Computed values

B3LYP-D4/C-PCM run on the first transition state in the aqueous oxidation of the Ge-Si bond of Ge(SiH3)(OH)2-SiH3 (a cluster model of SiGe) by HO2⁻, no further explicit waters, etchant at 1 mol/L, multistep oxidation; at this point: Si-O forms finished: internuclear distance of the scissile Ge–Si bond to the leaving group = 2.404 Å, imaginary-mode frequency ν_i (magnitude) = 100 1/cm
HSE06 run on V2B3 (space group Cmcm), r2SCAN cell and atomic positions, with b > a > c finished: ρ₀λ product along a (constant mean free path approximation) = 10.3 ×10⁻¹⁶ Ω m², b-axis ρ₀λ figure of merit in the constant-mean-free-path approximation = 13.1 ×10⁻¹⁶ Ω m², ρ₀λ product along c (constant mean free path approximation) = 8.49 ×10⁻¹⁶ Ω m², ρλ (constant λ, from direction-averaged σ) = 10.3 ×10⁻¹⁶ Ω m²
r²SCAN+rVV10 run on Al(CH3)2Cl/TaC(100) (clean surface), molecular adsorbate, areal density 0.78 nm⁻² finished: net charge of the adsorbed species by Bader partitioning = 0.06 e, work function change upon adsorption = 0.13 eV
RPBE run on Os2Al3 (space group I4/mmm), migration of a lattice Al atom into a neighboring V_Al site, Al(2a) → Al(4e) jump, d = 2.78 Å, fractional displacement (0, 0, 0.2) (remark: not checked against measurements) finished: activation barrier for the jump = 1.92 eV, migration energy of the reverse jump, E_m,rev = 0.64 eV
HSE06 run on nitrogen incorporated in place of oxygen in an amorphous Ga-Zn-O network (Ga-to-Zn ratio of 2 to 1), on a host O site, original nearest neighbours Ga (1.84 Å), Ga (1.88 Å) and Zn (1.96 Å) (remark: a learned potential made the glass; not checked against measurements, and a related check on crystals missed; a single hole may be bound too weakly; one site in one model) finished: donor ionization energy (+/0) = 1.53 eV, (0/−) acceptor level below the conduction band = 1.74 eV, (+/0) donor level above the valence band = 1.36 eV, acceptor ionization energy (0/−) = 1.15 eV
rev-vdW-DF2 run on surface reaction Al(N(CH3)2)(C5H5)* → Al(N(CH3)2)* + C5H5* on Al3Sc(111) (Al/Sc termination) (remark: this method puts whole depositions too far uphill) finished: reaction energy at infinite separation of the adsorbed species = -0.34 eV
r²SCAN ΔSCF on HSE06 geometries run on SiO2 on Si3N4, Si atom (bonded to 4 N at 1.71 to 2.03 Å; 2.7 Å from the defect's centre; 2.1 Å into the amorphous Si3N4 from the interface) at an O vacancy (charge +2; 0.4 Å into the amorphous Si3N4 from the interface) in a stack (remark: atoms' shifts narrowly missed their lab check; one small model of the interface; the frozen core made Si's shifts 12% too large in test molecules) finished: ΔE_B(Si 2p) referenced to the average line position inside the a-Si3N4 layer without the defect = 1.97 eV
rev-vdW-DF2 run on AlH2(N,N′-dimethylacetamidinate) adsorbed on Al/Ir-terminated IrAl(110), Me-amd: N,N'-dimethylacetamidinate (remark: this method missed its lab check on binding energies; a bond is so stretched that an adsorbate may be little more than its pieces) finished: harmonic free energy of adsorption at 10 Pa and 200 °C = -2.54 eV, harmonic free energy of adsorption at 10 Pa and 300 °C = -2.27 eV, harmonic free energy of adsorption at 10 Pa and 400 °C = -2.00 eV
scalar-relativistic r²SCAN run on two-atom system of uncharged Al and Ru in free space, lowest-energy electronic solution found, head-on encounter, energy as E_CM (remark: not checked against measurements) finished: classical turning point at 1 eV = 1.701 Å, classical turning point at 3 eV = 1.619 Å, classical turning point at 10 eV = 1.452 Å, classical turning point at 30 eV = 1.243 Å, classical turning point at 100 eV = 0.988 Å, classical turning point at 300 eV = 0.748 Å
harmonic transition-state theory on r²SCAN+rVV10//rev-vdW-DF2 run on reaction Ru(CH2CHCH2)2(cod)* → Ru(CH2CHCH2)(cod)* + CH2CHCH2* on Ru(0001), cod: 1,5-cyclooctadiene (remark: the same calculation in rev-vdW-DF2 missed its lab check on barriers; it probably has a faster way to split; only an estimate, as no saddle converged) finished: lg(k_fwd/s⁻¹) at 200 °C = 9.3, lg(k_fwd/s⁻¹) at 300 °C = 10.0, lg(k_fwd/s⁻¹) at 400 °C = 10.6, 300 °C reverse rate constant per site at unit coverages, log10(k/s⁻¹) = -16.4, log10 of the reactive sticking coefficient at 300 °C = 0.0
r2SCAN run on InGaZnO4 in a low-density amorphous state at 5.53 g/cm³, O atom (bonded to 3 In; 3.23 Å from the defect) at an O vacancy (charge 0; the missing O was bonded to 2 In and 2 Zn; nearest metals In at 1.6 Å, In at 1.9 Å, Zn at 2.4 Å, Zn at 3.1 Å and Ga at 3.6 Å) (remark: such values missed their lab check; a learned potential made the glass) finished: ¹⁷O NMR quadrupolar coupling parameter C_Q = 4.06 MHz, quadrupolar asymmetry parameter η_Q = 0.13
PBEsol run on β-Si3N4(0001) with NH2 and NH coverages of 6.0 and 6.0 nm⁻², band of the antisymmetric N-H stretch of NH2 bonded to Si (2 modes per cell) at the reacting site after the step N-H* + Hf(NMe2)4 → N-Hf(NMe2)3* + HNMe2, in-plane cell area of 1.5 nm² (remark: the product may have lower forms) finished: average interatomic distance in the bonds that stretch = 1.023 Å
r2SCAN run on polar o-HfO2 co-doped with cation-site V (3.12%) and anion-site N (1.56%), fully relaxed, single Hf31VO63N SQS finished: mean static dielectric constant at fixed strain = 22.7, ε_11^S (static, a = long axis) = 19.9, static dielectric tensor component ε_22 at constant strain = 24.6, static dielectric constant along the polar c axis at fixed strain = 23.6
r²SCAN ΔSCF on r²SCAN+rVV10 geometries run on hydroxyl-covered monoclinic HfO2(001) with a bridging OH density of 7.6 × 10¹⁴ cm⁻², Cl atom (in ClMoO2; bonded to Mo; accepting an H bond from O) of the adsorbed product of the step O-H* + MoO2Cl2 → O-MoO2Cl* + HCl, 0.95 nm⁻² coverage (remark: not checked against measurements; the product may have lower forms) finished: Cl 2p3/2 core-level shift with respect to Mo-bound Cl in gaseous MoO2Cl2 = -2.87 eV, initial-state contribution to the Cl 2p3/2 core-level shift relative to Cl bonded to Mo in gas-phase MoO2Cl2 = -1.57 eV, screening contribution to the Cl 2p3/2 binding energy shift with respect to Cl bound to Mo in gaseous MoO2Cl2 = -1.30 eV
transition-state theory on r²SCAN+rVV10 run on amorphous SiO2 with 4.1 OH per nm², HfCl4 adsorbed on a full inhibitor layer of benzotriazole (bound by benzotriazole + OH* → C6H4N3* + H2O; 2.1 per nm²), 1.45 nm² cell, gas at 10 Pa (remark: not checked against measurements; one patch of a glass that a learned potential made; the slab has a lower form; with estimated vibrations) finished: log₁₀ of the equilibrium fractional surface coverage of the undissociated molecule at 250 °C, reactions excluded = -2.2
r²SCAN-D4//PBE0-D3(BJ) run on the gas-phase reaction Zn(acnac)2 → Zn(acnac) + acnac, acnac: 4-methylamino-3-penten-2-onato (remark: not checked against measurements) finished: bond dissociation enthalpy, ΔH_298 = 393.8 kJ mol⁻¹
r²SCAN with semicore states run on amorphous In-Ga-Zn oxide (In:Ga:Zn = 1:1:4), In atom (bonded to 6 O at 2.11 to 2.27 Å), defect-free, quenched sample 4 (remark: such values missed their lab check, which had only other elements; a learned potential made the glass) finished: C_Q(¹¹⁵In) = 121 MHz
CCSD(T)//ωB97X-D3(BJ) run on gas-phase ion-pair formation e⁻ + MoO2(OMe) → MoO2⁻ + OCH3⁺ (rearranged) + e⁻ (remark: not checked against measurements; some of this molecule's thresholds have a large triples correction) finished: thermodynamic threshold energy at 0 K = 9.63 eV
RPBE on rescaled rev-vdW-DF2 geometries run on subsurface carbon occupying an interstitial position in Si-terminated Mo3Si(110), 1.5 × 10¹⁴ C atoms/cm², most stable position down to a depth of 2.15 Å (remark: the same calculation in rev-vdW-DF2 missed its lab check on pure metals) finished: energy change on absorbing C from CH4(g) and releasing 2 H2(g) (negative if energetically favourable) = 2.85 eV, energy difference ΔE with respect to C at the surface adsorption site = 0.15 eV
harmonic transition-state theory on r²SCAN+rVV10//rev-vdW-DF2 run on CHF3* → CF3* + H* on Rh(111) (remark: the same calculation in rev-vdW-DF2 missed its lab check on barriers; the slab's lower magnetic state isn't used) finished: lg(k_fwd/s⁻¹) at 200 °C = 4.7, lg(k_fwd/s⁻¹) at 300 °C = 6.0, lg(k_fwd/s⁻¹) at 400 °C = 6.9, 300 °C reverse rate constant per site at unit coverages, log10(k/s⁻¹) = 1.8, log10 of the reactive sticking coefficient at 300 °C = -6.6
ωB97M-V/SMD//B3LYP-D4 run on acid-promoted hydrolysis of the Si–C linkage in Si(OH)2F–CH2SiH3 (model compound for SiC or SiCO) with aqueous H3O⁺, reactants plus 3 explicit H2O, etchant conc. 1 M, direct non-adduct route (remark: this method missed its lab check; probably too high, as the hydronium must stay beside the bond) finished: activation free energy at 25 °C (largest rise from the reactants or any earlier minimum) = 172.2 kJ mol⁻¹, base-10 logarithm of the per-bond Eyring rate in s⁻¹ at 25 °C and an etchant concentration of 1 mol L⁻¹ = -17.4, log k_2 (Eyring, per bond, k_2 in M⁻¹ s⁻¹, 25 °C, infinite dilution) = -17.4
r²SCAN+rVV10 run on tetragonal polymorph of ZrO2 (P42/nmc) with 6.25% of its cation sites taken by Y and 6.25% by Ta, epitaxial constraint: polar phase (001), biaxial strain -2%, orientation of lowest energy for this phase, 1 SQS, Zr28Y2Ta2O64 finished: effective coordination number of O = 3.2, average bond length l_av of O = 2.142 Å
r2SCAN run on O-deficient, N-doped tetragonal ZrO2 (P42/nmc) with 3.12% N on anion sites and 1.56% compensating vacancies on O sites, fully relaxed Zr32O61N2 supercell (remark: the same calculation in r2SCAN+rVV10 missed its lab check) finished: mean static dielectric constant at fixed strain = 50.0, lowest eigenvalue of the clamped static dielectric tensor = 19.7, intermediate principal clamped static permittivity ε^S = 63.3, largest principal static dielectric constant at fixed strain = 67.1
rev-vdW-DF2 run on individual Ir atom on a free-standing 1H-TaS2 membrane with a single-atom Ta vacancy (remark: not checked against measurements; a trap on the path costs more to leave; leaving the opening costs more) finished: through-sheet diffusion barrier from where the atom lands = 0.01 eV
r²SCAN ΔSCF run on diamond cubic Si (space group Fd-3m), Se on Si's site next to interstitial Cl, charge +1, atom: Se with 6 Si at 2.40 to 2.98 Å and 1 Cl at 2.69 Å, part of the defect (remark: such values missed their lab check, which had only other elements; one k-point can split like atoms by about 0.3 eV; less sure, as charge may have moved towards the hole) finished: Se 3d core-level binding energy shift relative to substitutional Se on the Si site in charge state 0 = 0.03 eV, final-state relaxation contribution to the Se 3d BE shift (reference: Se on the Si sublattice at charge 0) = 0.09 eV
r2SCAN run on Mo on Ti's site in amorphous TiB2, mean over sites (remark: not checked against measurements; a learned potential made the glass; sites were chosen for an easy hop of the host's atom) finished: barrier to jump into a neighbouring Ti vacancy = 2.45 eV
r2SCAN run on B2 NiAl (space group Pm-3m), Ru on Al's site (remark: not checked against measurements) finished: relaxation volume ΔV_rel = 1.5 Å^3, formation energy sensitivity to equibiaxial tensile strain in the (001) plane, ∂E_form/∂ε = -12 meV/%, slope of defect formation energy vs. axial tensile strain, uniaxial stress in the [100] direction = -4 meV/%
ωB97M-V/SMD//B3LYP-D4 run on formation of Hf(OH)3(OOH) and Ti(OH)4 from H2O2 and Ti(OH)3(OHf(OH)3) in an aqueous medium, undissociated solutes at 1 mol L⁻¹ in pure water, no explicit solvent molecules (remark: checked against only a few measurements) finished: ΔG_rxn at 25 °C = 11.7 kJ mol⁻¹, ΔE_elec of reaction = 26.5 kJ mol⁻¹
RPBE on r²SCAN geometries run on Ti2CN (space group I4_1/amd), cobalt-for-carbon substitution (CoC), ordered alloy (remark: not checked against measurements) finished: defect formation energy of dissolved Co, carbon chemical potential from diamond, Co from its bulk = 4.02 eV
DD-r²SCAN run on 4H-silicon carbide (space group P6_3mc), rhodium-for-silicon substitution (RhSi), hexagonal Si site, spin moment 2 μB in charge state -1 and 3 μB in charge state -2 (remark: such values missed their lab check) finished: Franck–Condon relaxation energy in charge state -1 after a vertical transition from charge state -2 = 0.31 eV, Huang-Rhys parameter for charge state -1, from the relaxed geometry of charge state -2 = 3.8, effective phonon energy ħΩ in charge state -1, along the -1/-2 configuration coordinate = 72 meV, Franck–Condon relaxation energy in charge state -2 after a vertical transition from charge state -1 = 0.32 eV, Huang-Rhys parameter for charge state -2, from the relaxed geometry of charge state -1 = 3.9, effective phonon energy ħΩ in charge state -2, along the -1/-2 configuration coordinate = 73 meV
transition-state theory on HSE06//r²SCAN+rVV10 with r²SCAN+rVV10's prefactor run on Rh monomer on bare InAs(110) (remark: the same calculation in r2SCAN+rVV10 missed its lab check on barriers; the adatom is metastable, as it's lower once it enters or rearranges the surface; it lies within the top layers, so is no ordinary adatom) finished: adatom hop rate per path along the easy diffusion direction at 25 °C = 7500 s⁻¹, adatom hop rate per path along the easy diffusion direction at 100 °C = 370000 s⁻¹, adatom hop rate per path along the easy diffusion direction at 250 °C = 3.1e+07 s⁻¹, adatom hop rate per path along the easy diffusion direction at 400 °C = 3.6e+08 s⁻¹
r2SCAN run on α-Al2O3 (space group R-3c), interstitial Ru, net spin 1 μB at charge -1 and 0 μB at charge -2 (remark: one charge is never the lowest (negative U); such energies were too low in their lab check) finished: E_opt (vertical), electron photoionization to the conduction band from charge -2 = 3.12 eV, vertical emission energy for radiative hole capture at charge state -2 = 4.03 eV